With r2SCAN on PBEsol geometries, we obtain for copper atoms randomly occupying tantalum lattice sites in Ta₂N (P3̄m1, trigonal) (Ta-site fraction 18%, overall site fraction 12.1/100) a rough share of the projected density of states at the Fermi level (on Ta) of 81 %, a rough share of the projected density of states at the Fermi level (on N) of 8 % and a rough share of the projected density of states at the Fermi level (on Cu) of 11 %.

With HSE06, we obtain for a Re-on-In substitution (Re_In) in ordered In₀.₅Al₀.₅P (P4̄m2, tetragonal) (remark: spin-orbit coupling matters here, and is left out; less sure for a partly filled d or f shell; a charge may not be stable) a transition level above valence band (+2/+1) of 0.13 eV and a transition level below conduction band (+2/+1) of 2.13 eV.

With HSE06 ΔSCF on r2SCAN+rVV10 geometries, we obtain for a C atom (bonded to H, 2 C and Mg; C-C 1.42 Å, C-Mg 2.36 Å; one of 5 alike) of intact adsorbed MgCp2 on amorphous Al₂O₃ surface with F at an areal density of 7.2 atoms/nm² (θ = 0.90 nm⁻²) (remark: its lab check passed, but had no case like this; one small patch, and a learned potential made the glass; the surface is metastable, as it has a lower form; partly dissociated, with a bond stretched by over 18%; a bond of the surface opens) a core-level C 1s binding energy (from the vacuum level of the adsorbate-free surface, calibrated to one measured line) of 290.29 eV.

With r2SCAN on HSE06 geometries, we obtain for Ca on Y's site next to Zr on Y's site in cubic Y2O3 (Ia-3) (charge +1, spin 1/2, on the Y site with 6 O at a mean 2.28 Å and the Y site with 6 O at a mean 2.28 Å, about C1 symmetry, nucleus: O with 3 Y at 2.24 to 2.29 Å and 1 Ca at 2.35 Å, 2.95 Å from the atom with the most spin) a quadrupole coupling eQVzz/h of ¹⁷O of 0.98 MHz and a net spin on the atom (in its Voronoi cell) of 0.039 electrons.

Calculations on dissociation of adsorbed OH into H and O on the mixed Ni/Si-terminated (111) surface of NiSi at a precoverage of 13.0 O per nm² (surface cell area 1.16 nm²) with optB88-vdW//rev-vdW-DF2 (remark: the same calculation in rev-vdW-DF2 missed its lab check on clean surfaces' barriers; the surface itself rearranges; the layer rearranges into a lower form than its reference; an adsorbed state may be short-lived; the layer has a lower arrangement that the search missed; may include a further rebuilding of the surface) yield a reverse activation barrier from the separately adsorbed products of 1.22 eV.

With harmonic transition-state theory on optB88-vdW//rev-vdW-DF2, we obtain for the loss of one Br atom from adsorbed BBr₃ to the Mo(111) surface, leaving BBr₂* and Br* (remark: the same calculation in rev-vdW-DF2 missed its lab check on barriers) a log10 of the backward rate constant in s⁻¹ (300 °C, per site at unit coverages) of 5.5.

Calculations on a Zn atom (bonded to 3 O; to 4 O without the defect; 1.72 Å from the defect) at an O vacancy holding one H (charge -1; as H on metal; the missing O was bonded to 1 In, 1 Ga and 1 Zn; nearest metals Zn at 1.7 Å, In at 1.9 Å, Ga at 2.3 Å, Ga at 2.6 Å and Ga at 3.1 Å) in amorphous InGaZnO₄ (a-InGaZnO₄) with r²SCAN (remark: such values missed their lab check; a learned potential made the glass; it may ionize in a larger cell; metals trap two of the electrons, and in HSE06 such forms are almost never as stable as charge +1) yield a quadrupole coupling C_Q of ⁶⁷Zn of 10.5 MHz and a field-gradient asymmetry η of 0.57.

Calculations on an N atom (bonded to 3 C, and to W of the surface) of intact adsorbed NEt3 on adsorbate-free W (110) facet (θ = 0.88 nm⁻²) with r2SCAN ΔSCF on r2SCAN+rVV10 geometries (remark: not checked against measurements) yield a core-level N 1s binding-energy shift (relative to N bonded to 3 C in gaseous NEt3, after adding the adsorbate-free surface's work function) of 0.79 eV, an initial-state part of the N 1s shift (relative to N bonded to 3 C in gaseous NEt3, after adding the adsorbate-free surface's work function) of 3.24 eV and a final-state (screening) part of the N 1s shift (relative to N bonded to 3 C in gaseous NEt3, after adding the adsorbate-free surface's work function) of -2.45 eV.

Calculations on the saddle point for O migration into the Pt(111) surface (weakest-bound O_ads of 2 per cell (4.2 atoms nm⁻²), between its minimum-energy sites on the surface and in the first 2.15 Å below, coadsorbates staying on the surface) with rev-vdW-DF2 yield a vibrational frequency of O in the fixed host (lower of two modes across the path) of 608 cm⁻¹ and a vibrational frequency of O in the fixed host (higher of two modes across the path) of 642 cm⁻¹.

Calculations on a C atom (in C4H12NOSi; bonded to N and 3 C) of the adsorbed product of the step O-SiH2(NHtBu)* + OH → O-SiH(NHtBu)(OH)* + H (earlier: SiH2(NHtBu)2 binds at O-H and loses NHtBu as tBuNH2) on (101) face of alpha-cristobalite SiO₂ carrying 4.9 hydroxyls per square nanometre as single silanols (θ = 0.61 nm⁻²) with r2SCAN on r2SCAN+rVV10 geometries (remark: the product may have lower forms) yield a Bader charge of C (ground state) of 0.42 e, a Bader charge of C (with the core hole, counting its charge) of -0.71 e and an adsorbate's gain of Bader electrons with the core hole (which overstates the charge transfer) of 0.09.

Calculations on α-Ga₂O₃ (R-3c) doped with Ta on 3.12% of the Ga sites (1.3×10²¹ cm⁻³) (periodic charge-neutral dopants, lattice of the undoped crystal from r2SCAN, site point group 1, no spin-orbit coupling) with r²SCAN (remark: not checked against measurements; another form is close in energy, and other methods may prefer it) yield a share of the conduction band edge on Ta of 0.7 % and a spin splitting of the conduction band edge (minority minus majority) of 0.015 eV.

Calculations on a Sc–Ta defect pair (Sc_Zr–Ta_Zr) in monoclinic ZrO₂ (P2₁/c, monoclinic) (charge -1, spin 1/2, about C1 symmetry, nucleus: Zr with 7 O at 2.06 to 2.26 Å, 3.47 Å from the atom with the most spin) with DD-PBE0 on HSE06 geometries (remark: not checked against measurements) yield a quadrupole coupling eQVzz/h of ⁹¹Zr of -21.9 MHz.